Relaxed structures from a DFT study of interstitial Na at the Zn core of the 30° Shockley partial in ZnTe (F-43m)

They can include metastable forms and reference structures, such as a clean host or a free molecule. Learned potentials proposed many of the starting structures, and made any amorphous part.

The defect in the perfect supercell (NaTe288Zn288), relaxed in r2SCAN:
577
Lattice="22.469 -21.184 0 22.469 21.184 0 0 0 17.2967" pbc="T T T"
Te 22.478 -18.532 0.001
Zn 24.977 -17.65 0
Te 17.479 -14.996 -0.001
Te 24.969 -15.003 -0.001
Zn 19.979 -14.115 0
Zn 27.466 -14.124 -0.001
Te 12.482 -11.469 -0.001
Te 19.973 -11.47 -0.001
Te 27.46 -11.476 0
Zn 14.98 -10.587 -0.001
Zn 22.471 -10.59 -0.001
Zn 29.956 -10.601 0.001
Te 29.952 -7.95 0.001
Te 14.979 -7.941 -0.002
Te 22.468 -7.943 -0.001
Zn 9.987 -7.059 -0.002
Zn 17.476 -7.06 -0.001
Zn 24.963 -7.062 0
Zn 32.446 -7.081 0.01
Te 9.988 -4.412 -0.002
Te 17.475 -4.413 -0.001
Te 24.961 -4.414 -0.001
Te 32.434 -4.424 0.005
Te 39.962 -4.425 0.017
Zn 5 -3.529 -0.001
Zn 19.97 -3.532 -0.001
Zn 27.453 -3.531 0.001
Te 5 -0.882 -0.001
Te 12.484 -0.884 -0.001
Te 19.97 -0.885 -0.001
Te 27.451 -0.883 0.001
Te 42.476 -0.887 0.024
Zn 0.036 0.006 0.009
Zn 7.496 -0.001 -0.002
Zn 14.979 -0.003 -0.002
Zn 22.463 0 -0.001
Zn 29.936 0.013 0.006
Te 7.492 2.647 -0.001
Te 14.98 2.645 -0.001
Te 22.466 2.647 0
Te 29.95 2.655 0.003
Te 37.451 2.672 0.005
Zn 9.989 3.526 -0.001
Zn 17.476 3.524 0
Zn 24.959 3.533 0.002
Zn 32.436 3.549 0.007
Zn 39.959 3.547 0.009
Te 9.987 6.174 0
Te 17.478 6.172 0.001
Te 24.964 6.18 0.001
Te 32.451 6.19 0.002
Zn 12.484 7.048 0.001
Zn 19.973 7.056 0.001
Zn 27.457 7.066 0.002
Zn 34.949 7.072 0.002
Te 12.483 9.699 0.002
Te 19.975 9.705 0.001
Te 27.462 9.712 0.001
Zn 14.986 10.555 0.008
Zn 22.471 10.589 0.001
Zn 29.957 10.598 0
Te 14.994 13.208 0.022
Te 22.473 13.238 0.001
Te 29.959 13.243 -0.001
Zn 17.491 14.104 0.002
Zn 24.97 14.122 0
Te 24.971 16.771 0
Zn 19.996 17.645 0.003
Zn 34.919 -3.576 0.053
Te 34.885 -0.833 0.12
Zn 37.485 0.045 0.052
Zn 21.232 -17.647 2.163
Te 21.223 -15.003 2.161
Te 28.712 -15.006 2.161
Zn 16.23 -14.114 2.163
Zn 23.721 -14.121 2.161
Te 16.228 -11.469 2.161
Te 23.717 -11.474 2.161
Te 31.206 -11.479 2.162
Zn 11.233 -10.586 2.161
Zn 18.725 -10.588 2.161
Zn 26.213 -10.594 2.162
Te 33.701 -7.952 2.166
Te 11.235 -7.941 2.161
Te 18.723 -7.943 2.161
Te 26.21 -7.946 2.162
Zn 13.731 -7.059 2.16
Zn 21.219 -7.061 2.161
Zn 28.704 -7.067 2.164
Zn 36.196 -7.081 2.171
Te 6.244 -4.412 2.161
Te 13.731 -4.413 2.16
Te 21.218 -4.415 2.161
Te 28.7 -4.416 2.164
Te 36.209 -4.425 2.18
Zn 8.741 -3.53 2.16
Zn 16.227 -3.531 2.16
Zn 23.712 -3.531 2.162
Zn 31.19 -3.537 2.176
Zn 38.706 -3.537 2.173
Te 1.265 -0.884 2.17
Te 8.741 -0.883 2.161
Te 16.226 -0.884 2.161
Te 23.71 -0.884 2.161
Te 31.168 -0.885 2.176
Te 38.711 -0.887 2.182
Zn 3.761 0.002 2.164
Zn 11.237 -0.002 2.161
Zn 18.721 -0.003 2.16
Zn 26.201 0.003 2.163
Zn 41.211 0.011 2.174
Te 3.75 2.649 2.162
Te 11.236 2.645 2.161
Te 18.724 2.644 2.162
Te 26.209 2.649 2.163
Te 33.692 2.685 2.177
Te 41.199 2.653 2.166
Zn 6.248 3.53 2.161
Zn 13.732 3.524 2.162
Zn 21.218 3.529 2.162
Zn 28.7 3.538 2.168
Zn 36.2 3.548 2.176
Te 13.733 6.172 2.163
Te 21.221 6.176 2.163
Te 28.707 6.183 2.164
Te 36.199 6.189 2.164
Zn 16.231 7.045 2.165
Zn 8.74 7.056 2.162
Zn 23.715 7.061 2.163
Zn 31.2 7.072 2.164
Te 16.234 9.694 2.17
Te 23.718 9.709 2.163
Te 31.205 9.717 2.162
Zn 11.234 10.579 2.164
Zn 18.729 10.581 2.164
Zn 26.214 10.594 2.162
Te 18.731 13.233 2.167
Te 26.216 13.241 2.162
Zn 21.229 14.117 2.164
Zn 28.712 14.126 2.161
Te 21.23 16.767 2.168
Zn 23.73 17.652 2.164
Zn 33.61 0.066 2.303
Te 22.474 -18.535 4.324
Zn 24.972 -17.652 4.323
Te 17.477 -15.001 4.323
Te 24.967 -15.005 4.323
Zn 19.976 -14.119 4.324
Zn 27.464 -14.125 4.323
Te 12.482 -11.467 4.324
Te 19.972 -11.473 4.323
Te 27.461 -11.476 4.323
Zn 14.979 -10.586 4.323
Zn 22.469 -10.592 4.323
Zn 29.957 -10.598 4.324
Te 14.979 -7.941 4.323
Te 22.466 -7.945 4.323
Te 29.956 -7.948 4.324
Zn 9.987 -7.058 4.322
Zn 17.475 -7.06 4.323
Zn 24.961 -7.064 4.324
Zn 32.449 -7.07 4.328
Te 9.988 -4.412 4.322
Te 17.474 -4.414 4.323
Te 24.959 -4.416 4.324
Te 32.45 -4.418 4.328
Te 39.952 -4.418 4.33
Zn 5 -3.53 4.324
Zn 12.484 -3.53 4.323
Zn 19.969 -3.532 4.323
Zn 27.45 -3.532 4.327
Zn 34.94 -3.538 4.335
Te 5.001 -0.883 4.325
Te 12.485 -0.884 4.323
Te 19.968 -0.885 4.322
Te 27.442 -0.884 4.329
Te 34.955 -0.885 4.348
Te 42.451 -0.884 4.329
Zn 0.012 0.003 4.326
Zn 7.498 0 4.324
Zn 14.98 -0.003 4.323
Zn 22.46 0 4.322
Zn 29.925 0.009 4.341
Zn 37.451 0.013 4.336
Te 7.493 2.647 4.323
Te 14.98 2.644 4.324
Te 22.465 2.647 4.324
Te 29.95 2.654 4.33
Te 37.449 2.655 4.329
Zn 9.99 3.527 4.323
Zn 17.477 3.523 4.325
Zn 24.958 3.533 4.325
Zn 39.95 3.54 4.327
Zn 32.436 3.559 4.342
Te 9.988 6.176 4.324
Te 17.479 6.171 4.327
Te 24.963 6.179 4.324
Te 32.449 6.198 4.329
Zn 12.484 7.054 4.324
Zn 19.974 7.056 4.325
Zn 27.457 7.066 4.325
Zn 34.949 7.073 4.327
Te 12.484 9.704 4.325
Te 19.976 9.705 4.326
Te 27.461 9.712 4.324
Zn 14.981 10.58 4.326
Zn 22.472 10.589 4.325
Zn 29.955 10.6 4.323
Te 14.984 13.232 4.327
Te 22.474 13.237 4.326
Te 29.959 13.245 4.323
Zn 17.48 14.115 4.326
Zn 24.971 14.122 4.325
Te 24.972 16.769 4.326
Zn 19.982 17.652 4.327
Zn 21.227 -17.649 6.485
Te 21.222 -15.004 6.485
Te 28.712 -15.007 6.485
Zn 16.228 -14.116 6.485
Zn 23.72 -14.122 6.485
Te 16.227 -11.472 6.485
Te 23.717 -11.475 6.485
Te 31.207 -11.478 6.486
Zn 11.233 -10.584 6.485
Zn 18.724 -10.59 6.484
Zn 26.213 -10.594 6.485
Te 11.234 -7.939 6.485
Te 18.722 -7.944 6.485
Te 26.211 -7.946 6.486
Te 33.704 -7.949 6.486
Zn 13.731 -7.058 6.485
Zn 21.218 -7.062 6.485
Zn 28.705 -7.065 6.486
Zn 36.2 -7.071 6.486
Te 6.246 -4.412 6.485
Te 13.731 -4.412 6.485
Te 21.216 -4.415 6.485
Te 28.704 -4.415 6.486
Te 36.203 -4.419 6.487
Zn 8.742 -3.53 6.485
Zn 16.227 -3.531 6.485
Zn 23.71 -3.532 6.486
Zn 31.194 -3.529 6.486
Zn 38.699 -3.532 6.488
Te 1.256 -0.883 6.486
Te 8.744 -0.883 6.485
Te 16.227 -0.885 6.485
Te 23.703 -0.885 6.486
Te 31.196 -0.881 6.488
Te 38.702 -0.883 6.487
Zn 3.754 0.001 6.485
Zn 11.239 -0.001 6.485
Zn 18.722 -0.004 6.486
Zn 26.192 0.004 6.487
Zn 33.687 0.012 6.489
Zn 41.202 0.005 6.487
Te 3.749 2.648 6.485
Te 11.237 2.646 6.485
Te 18.725 2.643 6.486
Te 26.206 2.65 6.487
Te 33.697 2.657 6.489
Te 41.197 2.65 6.486
Zn 6.246 3.53 6.485
Zn 13.733 3.526 6.485
Zn 21.218 3.528 6.486
Zn 28.696 3.54 6.489
Zn 36.194 3.542 6.488
Te 13.733 6.175 6.486
Te 21.222 6.176 6.487
Te 28.705 6.185 6.488
Te 36.199 6.185 6.486
Zn 8.74 7.057 6.485
Zn 16.23 7.053 6.486
Zn 23.716 7.061 6.487
Zn 31.195 7.08 6.487
Te 16.231 9.702 6.486
Te 23.72 9.708 6.487
Te 31.203 9.722 6.486
Zn 11.234 10.583 6.486
Zn 18.727 10.585 6.486
Zn 26.215 10.593 6.487
Te 18.729 13.235 6.486
Te 26.217 13.24 6.487
Zn 21.227 14.119 6.487
Zn 28.713 14.125 6.486
Te 21.227 16.768 6.487
Zn 23.726 17.653 6.486
Te 22.475 -18.534 8.646
Zn 24.973 -17.651 8.646
Te 17.477 -15 8.646
Te 24.968 -15.004 8.646
Zn 19.976 -14.118 8.646
Zn 27.465 -14.124 8.647
Te 12.482 -11.467 8.647
Te 19.972 -11.473 8.646
Te 27.462 -11.476 8.647
Zn 14.979 -10.587 8.646
Zn 22.469 -10.591 8.646
Zn 29.958 -10.597 8.647
Te 14.979 -7.941 8.646
Te 22.467 -7.944 8.647
Te 29.956 -7.947 8.647
Zn 9.987 -7.058 8.647
Zn 17.475 -7.06 8.647
Zn 24.962 -7.063 8.647
Zn 32.45 -7.07 8.644
Te 9.988 -4.412 8.647
Te 17.475 -4.413 8.647
Te 24.959 -4.415 8.647
Te 32.451 -4.418 8.645
Te 39.953 -4.418 8.645
Zn 5 -3.529 8.647
Zn 12.485 -3.53 8.647
Zn 19.97 -3.532 8.648
Zn 27.451 -3.531 8.645
Zn 34.941 -3.54 8.638
Te 5.002 -0.882 8.645
Te 12.485 -0.884 8.647
Te 19.968 -0.885 8.649
Te 27.443 -0.883 8.645
Te 34.958 -0.886 8.628
Te 42.451 -0.883 8.645
Zn 0.012 0.004 8.646
Zn 7.498 0 8.646
Zn 14.98 -0.003 8.647
Zn 22.461 0 8.649
Zn 29.926 0.009 8.634
Zn 37.454 0.014 8.639
Te 7.493 2.648 8.646
Te 14.98 2.645 8.647
Te 22.466 2.647 8.649
Te 29.949 2.655 8.648
Te 37.451 2.655 8.646
Zn 9.99 3.528 8.647
Zn 17.477 3.523 8.647
Zn 24.958 3.533 8.65
Zn 39.951 3.54 8.644
Zn 32.436 3.559 8.636
Te 9.988 6.176 8.647
Te 17.479 6.171 8.646
Te 24.963 6.18 8.65
Te 32.449 6.197 8.645
Zn 12.485 7.054 8.647
Zn 19.973 7.056 8.648
Zn 27.456 7.067 8.65
Zn 34.948 7.073 8.645
Te 12.485 9.704 8.647
Te 19.976 9.705 8.647
Te 27.461 9.713 8.65
Zn 14.981 10.58 8.646
Zn 22.472 10.589 8.648
Zn 29.956 10.6 8.65
Te 14.984 13.232 8.645
Te 22.474 13.238 8.648
Te 29.959 13.245 8.649
Zn 17.481 14.114 8.647
Zn 24.971 14.122 8.648
Te 24.972 16.77 8.647
Zn 19.982 17.652 8.647
Zn 33.611 0.067 10.67
Zn 21.234 -17.646 10.807
Te 21.224 -15.001 10.808
Te 28.713 -15.006 10.809
Zn 16.23 -14.113 10.807
Zn 23.722 -14.12 10.808
Te 16.228 -11.469 10.808
Te 23.717 -11.473 10.809
Te 31.207 -11.478 10.809
Zn 11.233 -10.586 10.809
Zn 18.725 -10.587 10.808
Zn 26.213 -10.593 10.808
Te 33.702 -7.952 10.806
Te 11.235 -7.941 10.809
Te 18.724 -7.942 10.809
Te 26.21 -7.945 10.809
Zn 13.732 -7.059 10.809
Zn 21.22 -7.06 10.809
Zn 28.704 -7.066 10.807
Zn 36.196 -7.081 10.8
Te 6.244 -4.411 10.809
Te 13.732 -4.413 10.809
Te 21.219 -4.414 10.81
Te 28.702 -4.415 10.808
Te 36.211 -4.425 10.793
Zn 8.741 -3.53 10.809
Zn 16.227 -3.531 10.809
Zn 23.713 -3.53 10.809
Zn 31.193 -3.537 10.797
Zn 38.708 -3.537 10.801
Te 1.265 -0.883 10.802
Te 8.742 -0.883 10.809
Te 16.227 -0.884 10.81
Te 23.711 -0.883 10.81
Te 31.17 -0.885 10.799
Te 38.712 -0.887 10.795
Zn 3.761 0.003 10.806
Zn 11.238 -0.002 10.809
Zn 18.722 -0.003 10.81
Zn 26.202 0.004 10.81
Zn 41.211 0.012 10.801
Te 3.751 2.65 10.807
Te 11.236 2.645 10.809
Te 18.724 2.644 10.81
Te 26.208 2.65 10.812
Te 33.694 2.686 10.801
Te 41.201 2.654 10.806
Zn 6.248 3.531 10.808
Zn 13.733 3.524 10.809
Zn 21.218 3.529 10.811
Zn 28.699 3.539 10.809
Zn 36.203 3.549 10.798
Te 13.733 6.172 10.809
Te 21.221 6.177 10.811
Te 28.706 6.184 10.812
Te 36.199 6.19 10.808
Zn 16.231 7.045 10.807
Zn 8.741 7.056 10.809
Zn 23.715 7.062 10.811
Zn 31.199 7.072 10.81
Te 16.235 9.694 10.802
Te 23.718 9.709 10.811
Te 31.205 9.716 10.811
Zn 11.234 10.579 10.809
Zn 18.729 10.582 10.809
Zn 26.214 10.594 10.811
Te 18.731 13.233 10.807
Te 26.216 13.241 10.811
Zn 21.229 14.118 10.809
Zn 28.712 14.126 10.81
Te 21.231 16.768 10.807
Zn 23.729 17.653 10.809
Zn 34.923 -3.575 12.92
Te 34.883 -0.833 12.859
Zn 37.477 0.047 12.919
Te 22.48 -18.531 12.969
Zn 24.978 -17.649 12.97
Te 17.479 -14.996 12.97
Te 24.969 -15.002 12.97
Zn 19.979 -14.115 12.969
Zn 27.466 -14.124 12.97
Te 12.482 -11.469 12.971
Te 19.973 -11.47 12.97
Te 27.461 -11.476 12.971
Zn 14.98 -10.587 12.971
Zn 22.471 -10.589 12.97
Zn 29.956 -10.6 12.97
Te 14.979 -7.941 12.971
Te 22.468 -7.942 12.971
Te 29.953 -7.949 12.971
Zn 9.987 -7.058 12.971
Zn 17.476 -7.06 12.971
Zn 24.963 -7.061 12.971
Zn 32.447 -7.079 12.962
Te 9.988 -4.412 12.971
Te 17.475 -4.413 12.971
Te 24.962 -4.413 12.972
Te 32.436 -4.423 12.97
Te 39.962 -4.424 12.959
Zn 5 -3.529 12.971
Zn 12.484 -3.531 12.971
Zn 19.971 -3.531 12.972
Zn 27.455 -3.53 12.971
Te 5 -0.882 12.971
Te 12.484 -0.884 12.971
Te 19.97 -0.884 12.972
Te 27.453 -0.882 12.972
Te 42.477 -0.886 12.951
Zn 0.037 0.007 12.963
Zn 7.496 0 12.971
Zn 14.979 -0.003 12.972
Zn 22.463 0 12.972
Zn 29.938 0.014 12.97
Te 7.493 2.647 12.971
Te 14.98 2.645 12.972
Te 22.466 2.647 12.973
Te 29.95 2.655 12.974
Te 37.452 2.673 12.971
Zn 9.989 3.526 12.971
Zn 17.476 3.524 12.972
Zn 24.959 3.534 12.973
Zn 32.436 3.549 12.971
Zn 39.96 3.546 12.962
Te 9.987 6.174 12.971
Te 17.478 6.172 12.972
Te 24.963 6.18 12.974
Te 32.452 6.19 12.973
Zn 12.484 7.048 12.971
Zn 19.973 7.056 12.973
Zn 27.457 7.066 12.974
Zn 34.949 7.071 12.97
Te 12.483 9.698 12.971
Te 19.975 9.705 12.972
Te 27.462 9.712 12.973
Zn 14.986 10.555 12.963
Zn 22.472 10.589 12.973
Zn 29.956 10.598 12.973
Te 14.995 13.208 12.951
Te 22.473 13.238 12.972
Te 29.959 13.243 12.972
Zn 17.491 14.104 12.971
Zn 24.971 14.123 12.973
Te 24.971 16.771 12.972
Zn 19.995 17.646 12.972
Zn 21.252 -17.631 15.133
Te 21.23 -14.991 15.133
Te 28.709 -15.009 15.133
Zn 16.231 -14.114 15.133
Zn 23.729 -14.114 15.133
Te 16.228 -11.47 15.133
Te 23.72 -11.469 15.133
Te 31.198 -11.488 15.134
Zn 11.233 -10.586 15.133
Zn 18.726 -10.588 15.133
Zn 26.216 -10.591 15.133
Te 33.678 -7.974 15.134
Te 11.235 -7.941 15.133
Te 18.724 -7.942 15.133
Te 26.212 -7.943 15.134
Zn 36.201 -7.252 15.134
Zn 13.731 -7.059 15.133
Zn 21.22 -7.061 15.133
Zn 28.706 -7.065 15.134
Te 36.203 -4.562 15.136
Te 6.244 -4.412 15.134
Te 13.731 -4.413 15.133
Te 21.219 -4.414 15.134
Te 28.704 -4.415 15.134
Zn 38.761 -3.571 15.137
Zn 8.741 -3.53 15.133
Zn 16.227 -3.531 15.133
Zn 23.713 -3.53 15.134
Zn 31.193 -3.535 15.135
Na 36.202 -1.766 15.139
Te 1.26 -0.882 15.134
Te 8.741 -0.883 15.133
Te 16.227 -0.884 15.133
Te 23.712 -0.883 15.134
Te 31.184 -0.885 15.136
Te 38.838 -0.833 15.134
Zn 3.758 0.002 15.133
Zn 11.238 -0.002 15.133
Zn 18.722 -0.003 15.134
Zn 26.203 0.003 15.135
Zn 33.639 0.05 15.139
Zn 41.375 0.064 15.136
Te 3.749 2.648 15.133
Te 11.236 2.646 15.133
Te 18.724 2.644 15.134
Te 26.208 2.65 15.136
Te 33.699 2.675 15.137
Te 41.214 2.683 15.134
Zn 6.246 3.528 15.133
Zn 13.733 3.524 15.134
Zn 21.218 3.529 15.135
Zn 28.698 3.54 15.136
Zn 36.201 3.55 15.136
Te 13.732 6.173 15.134
Te 21.221 6.177 15.135
Te 28.707 6.184 15.136
Te 36.2 6.189 15.134
Zn 8.737 7.048 15.134
Zn 16.23 7.047 15.134
Zn 23.715 7.061 15.136
Zn 31.2 7.071 15.136
Te 16.231 9.697 15.134
Te 23.718 9.709 15.135
Te 31.206 9.716 15.134
Zn 11.225 10.556 15.134
Zn 18.728 10.579 15.135
Zn 26.214 10.594 15.135
Te 18.731 13.232 15.135
Te 26.216 13.241 15.135
Zn 21.23 14.116 15.135
Zn 28.712 14.125 15.134
Te 21.231 16.767 15.135
Zn 23.73 17.654 15.134
Zn 12.484 -3.531 17.295
